Simulation summary

tetragonal BaPd2Al2 (I4/mmm, No. 139), wavelength: 633, thickness: 10; GGA-PBEsol; mean absorption of a small sphere in water from 400 to 700 nm: 36.8 μm² per μm³; mean absorption of a small sphere in water from 700 to 1350 nm: 4.1 μm² per μm³; mean ε2 of the transitions between bands from 800 to 2500 nm: 36.1